First-principles data

r²SCAN+rVV10 predicts that a single Co adatom on Cu(100) with 0.25 ML Bi substituted into the top layer (remark: the adatom is metastable, as it's lower once it enters or rearranges the surface; the added element's arrangement is assumed) has a distance to the nearest Cu atom (at its lowest site) of 2.34 Å, a height above the clean surface's outermost atom (at its lowest site) of 0.86 Å, a Bader charge (at its lowest site) of 0.16 e and a magnitude of its Hirshfeld spin moment (at its lowest site) of 2.07 μB.